Simulation summary

Compound  System  Theory  Remark  Frozen-atom removal energy (to take neutral HfCl far away with every atom frozen) [eV]
(001) face of monoclinic HfO2, reconstructed while bare and then modified by replacing O with 2 Cl at 0.9 per nm²  recoil ejection of HfCl from the surface, HfCl launched as a whole along the outward normal, its Hf having 4 bonds to surface O and lying 1.77 Å below the outermost atom, 1.06 nm² surface cell, T = 0 K  RPBE on r2SCAN geometries  not checked against measurements  16.63